Simulation summary

| Crystal | Symmetry | System | Theory | Remark | Result |
|---|---|---|---|---|---|
| PdTa2Se6 | C2/m | Hf_{Ta} center, 1/6 substitution | HSEsol | - | density of states within about 0.4 eV of the Fermi energy 0.131 states/eV per atom |
| CoTeI | Pmmn | - | rVV10 | - | density of states within about 0.4 eV of the Fermi energy 0.770 states/eV per atom |
| Al2CuIr | Fm-3m | - | vdW-DF-cx | - | density of states within about 0.4 eV of the Fermi energy 0.372 states/eV per atom |
| Sn2CuNiPd4 | Pmmm | Ag_{Ni} center, 1/4 substitution | DFT-HSE06 | - | density of states within about 0.4 eV of the Fermi energy 0.332 states/eV per atom |
| TlSe-type In0.5Ga0.5Se | - | He_{i}^{0} center, 32-atom supercell | DFT-r2SCAN | - | density of states within about 0.4 eV of the Fermi energy 0.122 states/eV per atom |
| Ga6RhLa | P4/mmm | Va_{Ga}^{0} center (5-fold site), 32-atom supercell | r2SCAN+SOC | - | density of states within about 0.4 eV of the Fermi energy 0.354 states/eV per atom |
| Co3Cr | P63/mmc | Va_{Co}^{0} center, 24-atom supercell | DFT-PBEsol | doubtful | density of states within about 0.4 eV of the Fermi energy 1.127 states/eV per atom; spin polarization near the Fermi level -14.71 %; net spin magnetisation per cell 4.119 Bohr magnetons; largest single-site spin moment (m_max) 0.847 Bohr magnetons |
| RhRuMgSi | F-43m | Sn_{Si} center, 1/8 substitution | HISS | - | density of states within about 0.4 eV of the Fermi energy 0.203 states/eV per atom |
| PbSnCo4Mn2 | P4/mmm | - | DFT-PBEsol | - | density of states within about 0.4 eV of the Fermi energy 0.486 states/eV per atom; spin polarization near the Fermi level 37.66 %; largest single-site spin moment (m_max) 3.249 Bohr magnetons; magnetocrystalline anisotropy energy (MAE, easy axis positive) -0.008 meV/atom; K_MCA (> 0 for an easy axis) -0.097 MJ/m³; local orbital moment on the most magnetic species 0.022 Bohr magnetons |
| Ti6PdAu | Pm-3 | Zn substituting for Pd, 1 in 4 | DFT-PBEsol | - | density of states within about 0.4 eV of the Fermi energy 1.173 states/eV per atom |
| Ga3PdPt2Mg3 | P31m | - | r2SCAN+D3(BJ)-ATM | - | density of states within about 0.4 eV of the Fermi energy 0.306 states/eV per atom |
| In6YLa5 | C2/m | - | DFT (LDA) | - | density of states within about 0.4 eV of the Fermi energy 0.786 states/eV per atom |